Q: What does r2SCAN+rVV10 with HSE06 band edges give for Te on Mo's site in MoTe2 (space group P-6m2) (site 2h at 1/3 2/3 0.32)?
A: The zero phonon line (hole capture at charge -1) is 0.66 eV, the relaxation energy (hole capture at charge -1) is 0.05 eV, the emission peak if radiative (hole capture at charge -1) is 0.61 eV and the emission width at 300 K (hole capture at charge -1) is 0.12 eV.